{"formula": "Sn2ZrHf3O2", "sg": "#5", "xc": "DFT-PBEsol", "mean bond length at the Zr site for 2-fold coordination [Å]": 2.124, "mean bond length at the Sn site for 2-fold coordination [Å]": 2.989}